Compound & System & Theory & Remark & Result \\
\hline
reaction of adsorbed RuF5 with adsorbed Si(CH3)3 to form adsorbed RuF4 and SiF(CH3)3 on Ru(0001) & - & harmonic transition-state theory on optB88-vdW//rev-vdW-DF2 & the same calculation in rev-vdW-DF2 missed its lab check on barriers; further bonds break past the saddle & log10(k$_{rev}$/s⁻¹) at 300 °C, per site at unit coverages -0.4 \\
scission of surface-bound CCCHO into surface-bound HCO and C2 on Mo(110) & - & rev-vdW-DF2 & this method missed its lab check & activation energy (E$_a$) relative to the adsorbed reactant state 0.86 eV \\
amorphous In-Ga-Zn oxide (In:Ga:Zn = 2:1:3) & O atom (neighbours Ga at 1.90 Å (which has 5 O), In at 2.04 Å (5 O), In at 2.15 Å (6 O), Zn at 2.36 Å (4 O); 2.34 Å from the defect) at interstitial H (charge -1; as H on metal; nearest metals Zn at 1.6 Å, Zn at 1.7 Å, In at 2.9 Å, In at 3.1 Å and Zn at 3.3 Å) & HSE06 ΔSCF on r2SCAN geometries & not checked against measurements; a learned potential made the glass; usually not the lowest form at this charge; without the cell's charged background, about 0.2 eV higher per unit of positive charge & O 1s core-level shift (CLS) from the mean O binding energy in the pristine film -0.08 eV \\
low-density a-InGaZnO$_4$ model with ρ = 5.53 g·cm⁻³ & Ga atom (bonded to 4 O; 3.51 Å from the defect) at an O vacancy (charge +2; the missing O was bonded to 1 In and 2 Ga; nearest metals In at 2.3 Å, Ga at 2.5 Å, Zn at 2.9 Å, Ga at 3.1 Å and Ga at 3.5 Å) & HSE06 on r2SCAN geometries & such values missed their lab check; a learned potential made the glass & ⁷¹Ga quadrupolar coupling constant C_Q 12.7 MHz \\
formation of the CFICF⁺/F⁻ ion pair (cation rearranged) in electron collisions with free C$_2$F$_3$I molecules & parent molecule: trifluoroiodoethylene & B2GP-PLYP-D3(BJ)//ωB97X-D3(BJ) & not checked against measurements & thermochemical reaction threshold ΔE(0 K) 10.90 eV \\
aqueous cleavage of the Si-H bond of Si(NH2)3-H (a cluster model of hydrogen-rich nitride or polysilazane) by water & associative mechanism, in pure water, 3 extra water molecules treated explicitly & PBE0-D3(BJ)/SMD//B3LYP-D4 & this method missed its lab check; probably overstates the barrier, as another protonated group would leave first & ΔG‡(25 °C, largest rise from reactants or any earlier minimum, incl. off-path) 91.4 kJ/mol; log₁₀(k$_{TST}$/s⁻¹) per bond (pure H₂O, 25 °C) -3.2 \\
gaseous GeH2(py)⁻ & doublet, anion of: dihydrido(pyridine)germanium & ωB97X-D3(BJ) & - & energy of zero-point vibrations 2.750 eV \\
In$_2$O$_3$ in the amorphous phase & O atom (bonded to 3 In; 2.76 Å from the defect) at interstitial H (charge +1; as a hydroxyl; nearest metals In at 2.6 Å, In at 2.7 Å, In at 2.8 Å, In at 2.9 Å and In at 3.1 Å) & LAK on r2SCAN geometries & such values missed their lab check; a learned potential made the glass & ¹⁷O quadrupole coupling constant (C_Q) 2.70 MHz \\
Ni substituting for Si at the Σ5 (210)[001] symmetric tilt grain boundary in fluorite NiSi2 & substituting on the most compressed Si site, one antisite atom per 1.30 nm² & r²SCAN & not checked against measurements & segregation energy relative to a substitutional site in bulk NiSi$_2$ (negative = favorable segregation) 0.71 eV \\
hybrid organosilica glass (SiCOH) with CH$_2$ substituted for one in four bridging oxygens (simulation cell Si$_{32}$C$_{16}$O$_{48}$H$_{32}$) & reaction Si-O + H2O → Si-OH + H-O of one molecule with one Si-O bond, single 1.63 Å bond picked for low TS energy, attacked Si 4-fold coordinated by O, leaving O 2-fold coordinated by Si, bond angle at that O 134° & transition-state theory on r2SCAN+rVV10 & not checked against measurements; the glass is a bond-switching model; no tunnelling or back reaction & log10 of the pre-exponential factor in s⁻¹ at 900 °C, including the zero-point contribution 11.1 \\
the aqueous equilibrium [Cu(SO4)(H2O)3]⁻ ⇌ [Cu(SO4)(OH)]²⁻ + 2 H2O + H⁺ & ligand, in any protonation state: sulfate & DLPNO-CCSD(T)/CBS//B3LYP-D4 plus ωB97M-V/SMD solvation with no outer waters and a literature proton hydration energy & the same calculation in ωB97M-V/SMD missed its lab check; the method's mean absolute error on like measurements is 4.4 log units & pKa value at 25 °C 4.4 \\
a-InGaZnO (In:Ga:Zn = 10:1:1) & O atom (neighbours In at 2.13 Å (which has 5 O), In at 2.14 Å (5 O), In at 2.16 Å (5 O), In at 2.22 Å (6 O)), sample from quench run 3, no defects, structurally rearranged to lower energy, line broadening of 1 eV, absolute energy scale set by the measured peak of ZnO & r2SCAN with half a core hole & not checked against measurements; a learned potential made the glass & maximum cross-section σ$_{max}$ of the 1st of 4 O K-edge absorption peaks 1.02 Mb; σ$_{peak}$ (O K-edge, 2nd of 4 peaks) 0.78 Mb; O K-edge absorption cross section at the 3rd of 4 peaks 0.78 Mb; oxygen K-edge X-ray absorption cross section at peak 4 of 4 0.50 Mb \\